r2SCAN meta-GGA gives the nickel beryllium phosphide NiBeP (#216) a D_calc of 4.87 g/cm^3, a signed distance to the hull of all other phases (positive above) of 8 meV atom⁻¹, an atomization energy per atom of 4.39 eV per atom and a N(EF) of 0.32 per eV per atom.
r2SCAN+rVV10 gives ordered CdSn₀.₅Si₀.₅As₂ (#82) a D_calc of 5.41 g/cm^3, a signed distance to the hull of all other phases (positive above) of 2 meV atom⁻¹ and an atomization energy per atom of 3.08 eV per atom.
r2SCAN meta-GGA predicts that the strontium hafnium fluoride SrHfF₆ (#67) (no spin) has a D_calc of 5.81 g/cm^3 and an atomization energy per atom of 5.87 eV per atom.
r2SCAN meta-GGA gives VWRu4CuGe (P4/mmm) a D_calc of 11.87 g/cm^3, a signed distance to the hull of all other phases (positive above) of 64 meV atom⁻¹, an atomization energy per atom of 5.86 eV per atom and a N(EF) of 0.14 per eV per atom.